First-principles data

Crystal  Symmetry  System  Theory  Remark  Result
CO* elimination from Rh(acac)(CO)2* to Rh(acac)(CO)* on Rh(211) precovered by 7.9 O per nm²  -  1.78 nm² cell, acac: acetylacetonate  harmonic transition-state theory on RPBE//rev-vdW-DF2  the surface itself rearranges; may be too fast, as any rise to the separated fragments isn't counted; the reactant is unbound in this method, so this means little  log10(kf/s⁻¹) at 200 °C -9.7; log10(kf/s⁻¹) at 300 °C -5.9; log10(kf/s⁻¹) at 400 °C -3.3
transfer of CH3CH(CH2)CH3 from adsorbed Al(CH3CH(CH2)CH3)F to the Al-terminated NiAl(100) surface leaving adsorbed AlF  -  -  rev-vdW-DF2  the saddle has no imaginary mode on a rigid slab; the barrier may be too low, as DFT didn't follow the whole path  aluminum-carbon distance in the activated complex (bond being broken) 2.76 Å; Bader charge on the adsorbate in the transition state (net) -0.88 e; ZPE correction to Ea,fwd -0.05 eV
C on Si's site near the interface of nitrided SiO2 on the polar faces of 4H-SiC  -  5.8 Å into the 4H-SiC from interface 1, the Si face, (0001), of 4H-SiC against nitrided SiO2  HISS  one site in one model; the same calculation in HSE06 missed its lab check  trap energy ET − EV for the +1/0 transition, with EV of 4H-SiC 0.23 eV
Q³ α-cristobalite SiO2(101) surface (4.9 SiOH nm⁻²)  -  band of the O-H stretch of hydrogen-bonded OH bonded to La and Si (one mode per cell) at the reacting site after the step La-O-H* + HfCl4 → La-O-HfCl3* + HCl (earlier: LaCp3 binds at O-H and loses Cp as CpH, then H2O replaces the grafted group's Cp with OH, releasing CpH (twice)), 1.6 nm² per periodic cell  rev-vdW-DF2  the product may have lower forms  mean bond distance of the stretching bonds 1.011 Å
intermediate in the aqueous cleavage of the Si-H bond of Si(OH)3-H by F⁻ with NH4⁺  -  3 further explicit waters, etchant at 1 mol/L, its parts already together, associative path; at this point: adduct  B3LYP-D4/C-PCM  -  Si–H_LG distance (LG: leaving group) 1.486 Å; silicon–fluorine distance in the new bond 1.770 Å; new bond–leaving group bond angle 88 degrees
ordered Ga0.875Al0.125As  F-43m, cubic  interstitial Li, ordered alloy  DD-RSH-CAM + a hydrogenic model with r2SCAN's band mass  a lower state may be missing; spin-orbit coupling matters here, and is left out; this method missed its lab check  ε(+/0) − Ev 1.71 eV; Ec − ε(+/0) 0.00 eV
OZn  -  complex formed by In replacing Zn and N replacing O, defect charge +1, electron spin 1/2, point symmetry ~C1  DD-PBE0 on HSE06 geometries  -  summed spin population Σρ(In) 0.00 electrons; summed spin population Σρ(N) 0.69 electrons; summed spin population Σρ(O) 0.20 electrons; summed spin population Σρ(Zn) 0.11 electrons
wet-etch step in which H3PO4 and H3O⁺ in water jointly break the Si-O bond of the SiO2 cluster model Si(OH)2F-OSiH3  -  reactants plus 3 explicit H2O, preformed etchant complex conc. 1 M, associative mechanism  PBE0-D3(BJ)/SMD//B3LYP-D4  this method missed its lab check  overall free-energy barrier ΔG‡ (25 °C, largest climb from the reactants or any earlier minimum) 68.6 kJ/mol; log10 of the Eyring rate constant per bond (s⁻¹) at 25 °C and 1 M preassociated etchant 0.8
tetragonal SrTiO3  I4/mcm  Rh on Ti's site, charge +1, spin 1, about C1 symmetry, nucleus: O with 1 Rh at 1.86 Å, 1 Ti at 2.14 Å and 2 Sr at 2.68 to 2.75 Å, 1.86 Å from the atom with the most spin  r2SCAN on HSE06 geometries  some of the distortion may be the host's own  nuclear quadrupole coupling constant of ¹⁷O -3.64 MHz; spin-up minus spin-down electron count in the atom's Voronoi cell 0.308 electrons
Si3Ge:B (P-4m2, [B] = 3.8×10²⁰ cm⁻³, 1.04% of Si sites)  -  ordered alloy, neutral dopants repeated periodically, site with 4 Si neighbors, r2SCAN lattice constants of the undoped host, site symmetry -42m, SOC neglected  LAK on r2SCAN geometries  not checked against measurements; another form is close in energy, and other methods may prefer it  relative band velocity at EF (doped/undoped, with the dopant-array band-folding correction) 0.99; retained spectral weight (unfolded band, Fermi surface) 99 %; boron admixture in the band at the Fermi energy 1.1 %; Fermi-surface band character from the original atom on the dopant site, before substitution 0.7 %
AsGa  -  complex formed by N replacing As and S replacing As, charge 0, spin 1/2, about Cs symmetry, nucleus: Ga with 4 As at 2.45 to 2.47 Å, 7.57 Å from the atom with the most spin  PBEsol on HSE06 geometries  this charge is never the stable one; probably depends on the cell's size; rough, as it's sensitive to the k-mesh; the isotropic part lacks core polarization  ⁶⁹Ga isotropic hyperfine coupling 109 MHz; b(⁶⁹Ga) (axial hf term, A∥ = a + 2b) 1.62 MHz
zinc-blende Ge0.5Si0.5  -  Ir replacing Si, ordered host, defect in charge state +1, excluding free-carrier scattering  HSE06 (partly with r2SCAN force constants) + T-matrix and Boltzmann transport  the same calculation in r2SCAN missed its lab check on dopants that give free carriers; from a small supercell, whose images affect the defect strongly; the real, disordered material conducts heat much less well  κph (T = 300 K, n_def = 1 × 10¹⁷ cm⁻³) 131 W/mK; lattice thermal conductivity κL (300 K, 1e18 defects/cm³) 118 W/mK; 300 K lattice thermal conductivity at a defect density of 1E19 cm-3 85.8 W/mK; kph (300 K, defect conc. 1e20 cm⁻³) 40.5 W/mK; lattice part of the thermal conductivity at 300 K with 1 × 10²¹ defects per cm³ 13.2 W/mK
AsIn  F-43m, cubic  sheared along [100] on (001), cell otherwise free to relax  RPBE  the same calculation in r2SCAN missed its lab check  ideal shear strength (ISS) taken as the first peak in true stress 7.14 GPa
gaseous trifluoromethane (CHF3)  -  F atom (bonded to C; one of 3 alike), molecule in vacuo  CCSD(T) with a fixed core hole on r2SCAN+rVV10 geometries  -  ΔBE(F 1s) vs. F bonded to H in HF(g) 0.35 eV
GaN  -  complex formed by Fe replacing Ga and Zn replacing Ga, charge -1, spin 5/2, about Cs symmetry, nucleus: Ga with 4 N at 1.94 to 1.95 Å, 3.19 Å from the atom with the most spin  HSE06  the isotropic part lacks core polarization  gallium-69 hyperfine parameter along the principal axis of weakest coupling 4.78 MHz; ⁶⁹Ga principal hyperfine coupling constant (second largest in magnitude) 5.56 MHz; principal value of A(⁶⁹Ga) with the greatest magnitude 7.84 MHz
iridium (100) surface with adsorbed CH3C  -  slab cell with a surface area of 1.19 nm²  rev-vdW-DF2  a forced packing, past saturation  average formation energy per adsorbate at a coverage of 10.9 nm⁻², relative to gas-phase CH4 and H2 1.59 eV